cubic BN (F-43m) with Zn on 1.56% of the B sites (1.3×10²¹ cm⁻³), periodic array of neutral dopants, at the undoped r2SCAN lattice, no spin-orbit coupling | TASK on r²SCAN geometries (remark: not checked against measurements; its carriers are neither clearly free nor bound) | total spin moment per impurity: 0.98 μ_B | Zn magnetic moment: 0.12 μ_B | magnetic moment on the ligands of Zn: 0.38 μ_B
3C-SiC (F-43m) with Mg on 6.25% of the Si sites (3.0×10²¹ cm⁻³), periodic array of neutral dopants, at the undoped r2SCAN lattice, no spin-orbit coupling | LAK on r²SCAN geometries (remark: not checked against measurements; its carriers are neither clearly free nor bound) | total spin moment per impurity: 2 μ_B | Mg magnetic moment: 0.06 μ_B | magnetic moment on the ligands of Mg: 0.75 μ_B
W_Mg-doped MgZnO2 (Pmc21) at 6.25% site fraction, 1.3×10²¹ W/cm³, long-range-ordered alloy, q = 0 dopant with periodic images, r2SCAN lattice of the undoped host, site point group m, no SOC | HSE06 on r²SCAN geometries (remark: not checked against measurements; another form is close in energy, and other methods may prefer it) | total spin moment per impurity: 2 μ_B | W magnetic moment: 1.52 μ_B | magnetic moment on the ligands of W: 0.19 μ_B
Si3Ge (P-4m2) doped with manganese to 7.5×10²⁰ cm⁻³ (6.25% of the germanium sites), ordered alloy, periodically repeated neutral dopants, lattice constants fixed at the undoped r2SCAN values, no SOC | DFT-r2SCAN (remark: not checked against measurements) | total spin moment per impurity: 3 μ_B | Mn magnetic moment: 3.47 μ_B | magnetic moment on the ligands of Mn: -0.30 μ_B
3C-SiC (F-43m) with V on 1.56% of the Si sites (7.6×10²⁰ cm⁻³), periodic array of neutral dopants, at the undoped r2SCAN lattice, site symmetry -42m, no spin-orbit coupling | DFT-r2SCAN (remark: not checked against measurements; another form is close in energy, and other methods may prefer it) | total spin moment per impurity: 1 μ_B | V magnetic moment: 0.96 μ_B | magnetic moment on the ligands of V: -0.08 μ_B
F-doped 2H-WSe2 (P63/mmc) with 2.08% of Se sites substituted (6.7×10²⁰ cm⁻³), bulk layered crystal, periodic neutral dopants, undoped r2SCAN+rVV10 lattice, site symmetry m, no SOC | r²SCAN on r²SCAN+rVV10 geometries (remark: not checked against measurements; another form is close in energy, and other methods may prefer it) | total spin moment per impurity: 1 μ_B | F magnetic moment: 0.04 μ_B | magnetic moment on the ligands of F: 0.73 μ_B
hexagonal WS2 (2H, P63/mmc) with 6.25% Sb occupancy of the S site (2.3×10²¹ Sb atoms/cm³), ordered uncharged dopants in a bulk layered crystal, r2SCAN+rVV10-optimized lattice of the undoped material, spin-orbit effects ignored | LAK on r²SCAN+rVV10 geometries (remark: not checked against measurements; its carriers are neither clearly free nor bound) | total spin moment per impurity: 0.69 μ_B | Sb magnetic moment: 0.15 μ_B | magnetic moment on the ligands of Sb: 0.18 μ_B
HfS2 in space group P-3m1 doped to 6.2×10²⁰ cm⁻³ with V on the Hf sublattice (4.17% of sites), ordered uncharged dopants in a bulk layered crystal, r2SCAN+rVV10-optimized lattice of the undoped material, spin-orbit effects ignored | TASK on r²SCAN+rVV10 geometries (remark: not checked against measurements) | total spin moment per impurity: 1 μ_B | V magnetic moment: 1.35 μ_B | magnetic moment on the ligands of V: -0.26 μ_B
hexagonal MoS2 (2H, P63/mmc) with 6.25% Cl occupancy of the S site (2.3×10²¹ Cl atoms/cm³), bulk layered crystal, periodic neutral dopants, undoped r2SCAN+rVV10 lattice, site symmetry 3m, no SOC | HSE06 on r²SCAN+rVV10 geometries (remark: not checked against measurements; another form is close in energy, and other methods may prefer it; unreliable, as the coarse k-mesh may polarize the carriers falsely) | total spin moment per impurity: 0.96 μ_B | Cl magnetic moment: 0.06 μ_B | magnetic moment on the ligands of Cl: 1.07 μ_B
cerium-doped P6₃mc ZnO with 2.08% substitution on the zinc sublattice (8.8×10²⁰ dopant atoms/cm³), q = 0 dopants in a periodic supercell, undoped-host r2SCAN lattice parameters, site symmetry C_s, scalar-relativistic | TASK on r²SCAN geometries (remark: not checked against measurements; another form is close in energy, and other methods may prefer it; the relaxation didn't fully converge) | total spin moment per impurity: 1 μ_B | Ce magnetic moment: 0.89 μ_B | magnetic moment on the ligands of Ce: -0.05 μ_B
Tc-doped 2H-WSe2 (P63/mmc) with 4.17% of W sites substituted (6.7×10²⁰ cm⁻³), bulk layered crystal, periodic neutral dopants, undoped r2SCAN+rVV10 lattice, site symmetry mm2, no SOC | TASK on r²SCAN+rVV10 geometries (remark: not checked against measurements; another form is close in energy, and other methods may prefer it) | total spin moment per impurity: 1 μ_B | Tc magnetic moment: 0.57 μ_B | magnetic moment on the ligands of Tc: 0.04 μ_B
Ti-doped Zn2SnO4 (P4122), 12.5% Ti_Zn, 3.1×10²¹ cm⁻³, r2SCAN cell dimensions of the dopant-free crystal, periodic neutral dopants on 6-coordinate sites with O ligands, spin-orbit effects excluded | DFT-r2SCAN (remark: not checked against measurements) | total spin moment per impurity: 1.07 μ_B | Ti magnetic moment: 0.91 μ_B | magnetic moment on the ligands of Ti: -0.02 μ_B
wurtzite CdS (P63mc) with In on 6.25% of the Cd sites (1.2×10²¹ cm⁻³), periodic array of neutral dopants, at the undoped r2SCAN+rVV10 lattice, no spin-orbit coupling | TASK on r²SCAN geometries (remark: not checked against measurements; its carriers are neither clearly free nor bound) | total spin moment per impurity: 0.50 μ_B | In magnetic moment: 0.11 μ_B | magnetic moment on the ligands of In: 0.15 μ_B
β-Ga2O3:Ta (C2/m, [Ta] = 9.5×10²⁰ cm⁻³, on 2.5% of Ga sites), uncharged dopants in a regular array, each next to 6 oxygen atoms, r2SCAN lattice as before doping, mirror-only site symmetry, SOC ignored | TASK on r²SCAN geometries (remark: not checked against measurements) | total spin moment per impurity: 1.01 μ_B | Ta magnetic moment: 0.78 μ_B | magnetic moment on the ligands of Ta: -0.06 μ_B